First-principles data

Within r²SCAN+rVV10, a single magnesium atom on the (0001) face of rhenium is found to have a shortest adatom–Re bond length at the global-minimum site of 2.76 Å, an adatom z coordinate at its ground-state site, with the clean surface's topmost atom at z = 0 of 2.24 Å, a Bader charge at the most stable site of 1.18 e, an abs(μ_spin) on the adatom (Hirshfeld, lowest site) of 0.00 μB and a ΔE(hcp − fcc) of 0.095 eV.
Within HSE06 ΔSCF on r²SCAN+rVV10 geometries, an O atom (bonded to C, and to Zr of the surface; O-C 1.27 Å, O-surface Zr 2.22 Å) of intact adsorbed dicobalt hexacarbonyl tert-butylacetylene on bare (-111) surface of monoclinic ZrO2 (coverage = 0.75/nm2) (remark: not checked against measurements; at best metastable, as a reacted form is lower) is found to have a core-level O 1s binding-energy shift (relative to O bonded to C in gaseous CCTBA) of -3.30 eV.